crystal & system & functional & calculated band gap E$_{g}$ [eV] \\
\hline
SnSb$_{2}$Te$_{4}$ & 2D sheet, two layers, turned 180°, Te over Sb & LDA & 0.40 \\